First-principles data

Crystal	System	Method	Remark	Result
NH2-functionalized reconstructed α-cristobalite SiO2(101) after adsorbing 3.7 HF per square nanometre	1.63 nm² cell	r2SCAN+rVV10	the surface is metastable, as it has a lower form	mean Bader charge before the modification, lifted surface N bonded to 1 H of the added atoms -1.60 e; mean q_Bader(N) after modification, lifted surface N bonded to 1 added H atoms -1.12 e
AlN(10-10) (one NH2 per top Al, one H per top N) after HCl adsorption of 8.6 nm⁻²	0.93 nm² cell	r2SCAN+rVV10	a rebuilt layer, which a real surface needn't reach	initial-state mean Bader charge of the surface nitrogen atoms that go on to bond 1 added H -2.50 e; ⟨q_Bader⟩ after modification, surface N coordinated by 1 added H -2.09 e; initial mean bond distance to back-bonded Al neighbours, intact bonds, for surface N that takes up 1 added H 1.886 Å; average length of the unbroken N–Al back bonds after surface modification, for surface N atoms with 1 added H attached 1.882 Å
N adsorbed on clean Nb(110), coverage 6.5 nm⁻²	0.92 nm² cell	r2SCAN+rVV10	a rebuilt layer, which a real surface needn't reach	initial-state mean Bader charge of the surface niobium atoms that go on to bond 2 added N -0.10 e; ⟨q_Bader⟩ after modification, surface Nb coordinated by 2 added N 0.69 e; mean d(Nb–Nb) of intact back bonds, pre-modification, surface Nb receiving 2 added N 2.826 Å; average length of the unbroken Nb–Nb back bonds after surface modification, for surface Nb atoms with 2 added N attached 2.884 Å
restructured C54 TiSi2(001) with 23.0 O nm⁻² adsorbed on the initially bare surface	1.57 nm² cell	r2SCAN+rVV10	a rebuilt layer, which a real surface needn't reach	initial-state mean Bader charge of the surface silicon atoms that go on to bond 4 added O -0.52 e; ⟨q_Bader⟩ after modification, surface Si coordinated by 4 added O 3.35 e
H-terminated Ge(110) (one H per top Ge atom) with 2.2 H per nm² replaced by Br	1.36 nm² cell	r2SCAN+rVV10	-	initial-state mean Bader charge of the surface germanium atoms that go on to bond 1 added Br 0.31 e; ⟨q_Bader⟩ after modification, surface Ge coordinated by 1 added Br 0.36 e; mean d(Ge–Ge) of intact back bonds, pre-modification, surface Ge receiving 1 added Br 2.433 Å; average length of the unbroken Ge–Ge back bonds after surface modification, for surface Ge atoms with 1 added Br attached 2.436 Å
tetragonal SrTiO3(001) with a SrO top layer, originally bare, after O-to-Cl substitution of 5.0 O per nm² at 2 Cl per replaced O	1.21 nm² cell	r2SCAN+rVV10	a rebuilt layer, which a real surface needn't reach	initial-state mean Bader charge of the surface strontium atoms that go on to bond 4 added Cl 1.61 e; ⟨q_Bader⟩ after modification, surface Sr coordinated by 4 added Cl 1.60 e; initial mean bond distance to back-bonded O neighbours, intact bonds, for surface Sr that takes up 4 added Cl 2.633 Å; average length of the unbroken Sr–O back bonds after surface modification, for surface Sr atoms with 4 added Cl attached 2.656 Å
F adsorbed on clean W(100), coverage 7.5 nm⁻²	0.80 nm² cell	r2SCAN+rVV10	r2SCAN+rVV10's magnetism here may be an artefact	initial-state mean Bader charge of the surface tungsten atoms that go on to bond 1 added F -0.11 e; ⟨q_Bader⟩ after modification, surface W coordinated by 1 added F 0.59 e; mean d(W–W) of intact back bonds, pre-modification, surface W receiving 1 added F 2.730 Å; average length of the unbroken W–W back bonds after surface modification, for surface W atoms with 1 added F attached 2.776 Å
initially bare Si0.5Ge0.5(100)-p(2×2) with buckled dimers after adsorption of 0.8 HF per nm²	1.23 nm² cell	r2SCAN+rVV10	one random arrangement of the alloy	initial-state mean Bader charge of the surface silicon atoms that go on to bond 1 added F 0.21 e; ⟨q_Bader⟩ after modification, surface Si coordinated by 1 added F 1.12 e; initial mean bond distance to back-bonded Ge neighbours, intact bonds, for surface Si that takes up 1 added F 2.392 Å; average length of the unbroken Si–Ge back bonds after surface modification, for surface Si atoms with 1 added F attached 2.414 Å
rearranged, initially bare β-Si3N4(0001) with 2.7 N/nm² each replaced by 3 Br	1.50 nm² cell	r2SCAN+rVV10	a rebuilt layer, which a real surface needn't reach	initial-state mean Bader charge of the surface silicon atoms that go on to bond 1 added Br 3.10 e; ⟨q_Bader⟩ after modification, surface Si coordinated by 1 added Br 3.10 e; initial mean bond distance to back-bonded N neighbours, intact bonds, for surface Si that takes up 1 added Br 1.772 Å; average length of the unbroken Si–N back bonds after surface modification, for surface Si atoms with 1 added Br attached 1.720 Å
O adsorbed on clean Ta(110), coverage 6.5 nm⁻²	0.92 nm² cell	r2SCAN+rVV10	-	initial-state mean Bader charge of the surface tantalum atoms that go on to bond 2 added O -0.12 e; ⟨q_Bader⟩ after modification, surface Ta coordinated by 2 added O 0.72 e; mean d(Ta–Ta) of intact back bonds, pre-modification, surface Ta receiving 2 added O 2.825 Å; average length of the unbroken Ta–Ta back bonds after surface modification, for surface Ta atoms with 2 added O attached 2.889 Å
clean (110) surface of GaAs following HCl adsorption to a coverage of 2.2 molecules/nm²	1.35 nm² cell	r2SCAN+rVV10	-	initial-state mean Bader charge of the surface arsenic atoms that go on to bond 1 added H -0.63 e; ⟨q_Bader⟩ after modification, surface As coordinated by 1 added H -0.30 e; initial mean bond distance to back-bonded Ga neighbours, intact bonds, for surface As that takes up 1 added H 2.435 Å; average length of the unbroken As–Ga back bonds after surface modification, for surface As atoms with 1 added H attached 2.457 Å
N adsorbed on clean Rh(111), coverage 5.4 nm⁻²	0.75 nm² cell	r2SCAN+rVV10	r2SCAN+rVV10's magnetism here may be an artefact	initial-state mean Bader charge of the surface rhodium atoms that go on to bond 1 added N -0.05 e; ⟨q_Bader⟩ after modification, surface Rh coordinated by 1 added N 0.21 e; mean d(Rh–Rh) of intact back bonds, pre-modification, surface Rh receiving 1 added N 2.668 Å; average length of the unbroken Rh–Rh back bonds after surface modification, for surface Rh atoms with 1 added N attached 2.692 Å